Calculated properties

| Crystal | System | Functional | Vertical distance between the adjacent surface atomic planes of layers 1 and 2, counted from the bottom [Å] | Vertical distance between the adjacent surface atomic planes of layers 2 and 3, counted from the bottom [Å] |
|---|---|---|---|---|
| 3L-WSe$_{2}$ with AbA/BaB/AbA stacking order | stacking order: bottom → top, anions: uppercase | r²SCAN+rVV10 | 3.265 | 3.265 |